Simulation summary

When PdNi(11$\bar{2}$0) surface (space group #156) (d$_{slab}$ = 4.0 Å) is calculated with DFT (PBEsol), the average nearest-neighbor distance is 2.401 Å, the distance between the top and bottom atomic planes of the slab is 2.684 Å and the shortest interatomic distance is 2.213 Å. When a neutral H interstitial in BaMnS$_{2}$O$_{8}$ (space group #148) (36-atom host supercell) is calculated with DFT (r2SCAN), the largest displacement of a host atom is 0.305 Å. When a neutral Zn-site vacancy (next to 3 S and 1 Te) in HgZn$_{3}$STe$_{3}$ (space group #156) (supercell size: 32 atoms, reference: pure elements) is calculated with DFT (PBEsol) (remark: doubtful), the E$_{form}$ is 1.65 eV. We ran hybrid DFT (HSE06) on Zr$_{6}$InC(11$\bar{2}$0) surface (space group #148) (d$_{slab}$ = 8.5 Å) (remark: doubtful: it includes the strain energy of another functional's geometry) and found that its surface energy is 1.78 J m⁻². We ran hybrid DFT (HSE06) on NaLiTe (space group #129) and found that its cell length a is 4.513 Å, its unit cell dimension c is 7.323 Å, its crystallographic density D$_{x}$ is 3.508 g/cc, its average nearest-neighbor distance is 2.913 Å and its shortest interatomic distance is 2.794 Å. We ran SevenNet-0+D3(BJ) (machine-learned potential) on GaAlSe$_{3}$ (space group #36) and found that its ΔH$_{f}$ is -0.72 eV/atom. We ran DFT (r2SCAN) on a neutral In-site vacancy (site 1 of 8) in In$_{8}$P$_{4}$As$_{3}$Sb (space group #156) (48-atom host supercell) and found that its average outward breathing displacement of the defect's nearest neighbours is -0.198 Å and its largest displacement of a host atom is 0.457 Å. We ran vdW-DF3-opt2 on K-site Cs in cubic KTaO$_{3}$ (1 out of 8) (remark: doubtful: it includes the strain energy of another functional's geometry) and found that its substitutional energy is 1.29 eV. We ran DFT (r2SCAN) on LaZnSi(110) surface (space group #109) (d$_{slab}$ = 4.5 Å) and found that its average nearest-neighbor distance is 2.616 Å, its distance between the top and bottom atomic planes of the slab is 3.159 Å and its shortest interatomic distance is 2.408 Å. When Ga-site Al in Sc$_{4}$Ru$_{2}$GaSn (space group #166) (1 out of 4) is calculated with DFT (r2SCAN), the cell length a is 4.682 Å, the unit cell dimension c is 23.06 Å, the mean dopant-site bond length (CN = 8) is 2.847 Å and the lattice volume change on a per-atom basis is 0.227 %. We ran DFT (PBEsol) on a neutral F-site vacancy in BiCrF$_{6}$ (space group #148) (32-atom host supercell) and found that its average outward breathing displacement of the defect's nearest neighbours is -0.026 Å and its largest displacement of a host atom is 0.391 Å. In experiments on Ga2O3 (C2/m), the electron affinity is 4 eV. We ran DFT (PBEsol) on Rh2O3(II)-type Ga$_{2}$O$_{3}$(010) surface (d$_{slab}$ = 5.0 Å) and found that its E$_{vac}$ − E$_{CBM}$ is 5.31 eV. When In-site Ga in InBiO$_{4}$ (space group #13) (1 out of 4) is calculated with M06-2X (remark: doubtful), the theoretical largest E$_{g}$ near the Fermi energy is 4.274 eV. We ran vdW-DF-C09 on CrRh$_{8}$(100) surface (space group #139) (d$_{slab}$ = 8.0 Å) (remark: doubtful: it includes the strain energy of another functional's geometry) and found that its surface energy is 3.17 J m⁻². When a neutral Ga-on-Au antisite (site 1 of 3) in Sr$_{2}$Au$_{4}$Ga$_{3}$Al (space group #115) (supercell size: 30 atoms, reference: pure elements) is calculated with PET-OMat-S (machine-learned potential), the E$_{form}$ is 0.25 eV. When RbAuC$_{2}$(110) surface (space group #123) (d$_{slab}$ = 9.5 Å) is calculated with DFT (LDA) (remark: doubtful: it includes the strain energy of another functional's geometry), the surface energy is 0.27 J m⁻².